Simulation summary

Task: estimate the r2SCAN (VASP) result for Zr on Si's site at the quadruple Shockley stacking fault (4,4) on (0001) in SiC in P63mc (4H polytype, Zhdanov numbers counted towards the Si face, charge 0, relative to its cubic site in the bulk) (remark: not checked against measurements).
Answer: E$_{site}$ (hexagonal stacking, 0.9 Å from the fault midplane toward the anion face) 0.246 eV, site energy at 1.6 Å from the fault center toward the cation face (cubic stacking) 0.011 eV, E$_{site}$ (cubic stacking, 3.5 Å from the fault midplane toward the anion face) 0.216 eV, site energy at 4.1 Å from the fault center toward the cation face (cubic stacking) 0.232 eV and relative energy of the site with local hexagonal stacking 14.2 Å from the fault midplane on the cation-face side 0.252 eV